Computed values

compound  method  remark  result
vapor-phase conversion of MoO₂Cl₂ and SiCl₃ into MoO₂Cl and SiCl₄ by an abstraction mechanism  PW6B95-D3(BJ)//ωB97X-D3(BJ)  the same calculation in ωB97M-V missed its lab check on activation energies  enthalpy barrier at 298 K with respect to the free reactants on the doublet potential energy surface -11.0 kJ mol⁻¹
gas-phase reaction RuCpEt(CO)2 + H2 → RuCpH(CO)2 + C2H6  ωB97M(2)//PBE0-D3(BJ)  not checked against measurements; oxidative addition wasn't searched  single-step enthalpy of the transition state relative to separated reactants at 298 K 210.6 kJ mol⁻¹